Computed values

r²SCAN+rVV10 gives the perovskite polymorph of BaZrO3 (epitaxial (001) film, -2% in-plane biaxial strain, I4/mcm symmetry) (remark: not checked against measurements) an ECoN(Zr) of 6, a maximum Zr displacement from the ideal position of 0.00 Å and a maximum O displacement from the ideal position of 0.24 Å.

r²SCAN+rVV10 gives rutile TiO2 with 1 Zr for Ti in 8 formula units ((101) film clamped to the lattice of IrO2, space group P-1) (remark: not checked against measurements; for one orientation of the dopants) an ECoN(Zr) of 6, a maximum Zr displacement from the ideal position of 0.00 Å and a maximum O displacement from the ideal position of 0.15 Å.